We ran transition-state theory on ωB97M-V//r2SCAN+rVV10 on the reaction Mo(CO)6 → Mo(CO)5* + CO at a full inhibitor layer of octylphosphonic acid (bound by OctPO3H2 + OH* → PC8H18O3* + H2O; 4.1 per nm²), less one molecule per cell, on a-SiO2 with an OH site density of 4.1 sites/nm² (1.45 nm² supercell, gas pressure 10 Pa) (remark: not checked against measurements; an unconfirmed saddle; one patch of a glass that a learned potential made; the reference layer relaxed to a lower form; the separated products may be too high; the slab has a lower form; with estimated vibrations) and found that its log10 of the net turnover frequency in s⁻¹ at 150 °C, neglecting competing reactions is -17.4, its log10 of the net turnover frequency in s⁻¹ at 250 °C, neglecting competing reactions is -14.2 and its log10 of the net turnover frequency in s⁻¹ at 350 °C, neglecting competing reactions is -12.0. When bis(ethylcyclopentadienyl)ruthenium adsorbed on a full inhibitor layer of aniline (bound by aniline + OH* → C6H6N* + H2O; 2.7 per nm²) on OH-terminated a-MoO3 (4.1 OH/nm²) as a model for molybdenum native oxide (1.46 nm² supercell, gas pressure 10 Pa) is calculated with transition-state theory on r2SCAN+rVV10 (remark: not checked against measurements; one patch of a glass that a learned potential made; with estimated vibrations), the base-10 logarithm of the equilibrium fractional coverage of the intact adsorbate at 250 °C, without reactions is -6.2. When the reaction O-[C6H15Si]* + Hf(NMe2)4 → O-Hf(NMe2)3* + [C6H15Si]NMe2 (Hf(NMe2)4 = tetrakis(dimethylamido)hafnium) at a full inhibitor layer of butyl(dimethylamino)dimethylsilane (bound by SiMe2(nBu)(NMe2) + H* → SiC6H15* + C2H7N; 2.5 per nm²) on a-HfO2 with an OH site density of 6.7 sites/nm² (1.19 nm² supercell) is calculated with rev-vdW-DF2//r2SCAN+rVV10 (remark: not checked against measurements; from a constrained structure, not a true saddle; one patch of a glass that a learned potential made), the apparent activation energy relative to the separated reactants is 3.66 eV and the activation energy Ea referenced to the adsorbed state is 4.36 eV. When the reaction O-H* + WCl5 → O-WCl4* + HCl on TiN(111), with a full layer of O in the places of the next N, and H on one O in three (0.93 nm² cell, gas at 10 Pa) is calculated with transition-state theory on rev-vdW-DF2//r2SCAN+rVV10 (remark: this method missed its lab check on sticking probabilities; a lower path may exist; other bonds change too), the log10 of the backward rate constant (s⁻¹) at 250 °C is 9.9 and the log10 of the reaction probability at 250 °C is -3.9. When the reaction [C8H17S]* + HfCl4 → Cl* + [C8H17S]HfCl3 at a full inhibitor layer of 1-octanethiol (bound by OctSH → C8H17S* + ½ H2; 5.7 per nm²), less one molecule per cell, on clean ruthenium (0001) surface (1.57 nm² supercell, gas pressure 10 Pa) is calculated with transition-state theory on optB88-vdW//r2SCAN+rVV10 (remark: not checked against measurements; from a constrained structure, not a true saddle; the products lie above the transition state; the reference layer relaxed to a lower form; the top may be a constrained point on the way into the layer; with estimated vibrations), the log10 of the rate constant from the adsorbed state in s⁻¹ at 250 °C is 1.5. When the reaction [C2H6N]* + WF6 → F* + [C2H6N]WF5 at a full inhibitor layer of bis(dimethylamino)dimethylsilane (bound by SiMe2(NMe2)2 → SiC4H12N* + C2H6N*; 1.3 per nm²) on bare W(110) (1.48 nm² cell) is calculated with optB88-vdW//r2SCAN+rVV10 (remark: not checked against measurements; other bonds change too), the energy of the adsorbed products relative to the separated reactants is -0.66 eV and the reaction energy from the separated reactants to the separated products is 0.43 eV. We ran transition-state theory on optB88-vdW//r2SCAN+rVV10 on the reaction [C3H6Cl2Si]H* + RuO4 → [C3H6Cl2Si]ORuO2(OH)* at a full inhibitor layer of trichloro(propyl)silane (bound by Si(nPr)Cl3 → SiC3H7Cl2* + Cl*; 2.0 per nm²) on clean copper (111) surface (1.48 nm² supercell, gas pressure 10 Pa) (remark: not checked against measurements; an unconfirmed saddle; with estimated vibrations) and found that its log10 of the rate constant from the adsorbed state in s⁻¹ at 250 °C is 0.8. When the reaction MoO2Cl2 → MoO2Cl2* (between the inhibitors) at a full inhibitor layer of octylphosphonic acid (bound by OctPO3H2 → PC8H18O3* + ½ H2; 5.9 per nm²), less one molecule per cell, on clean molybdenum (110) surface (1.54 nm² supercell, gas pressure 10 Pa) is calculated with transition-state theory on r2SCAN+rVV10 (remark: not checked against measurements; a product has no bond to the surface, and might desorb; from a constrained structure, not a true saddle; other bonds change too; the reference layer relaxed to a lower form; the top may be a constrained point on the way into the layer; with estimated vibrations), the log10 of the net turnover frequency in s⁻¹ at 250 °C, neglecting competing reactions is -3.0, the log10 of the net turnover frequency in s⁻¹ at 400 °C, neglecting competing reactions is -2.5 and the log10 of the net turnover frequency in s⁻¹ at 550 °C, neglecting competing reactions is -2.1.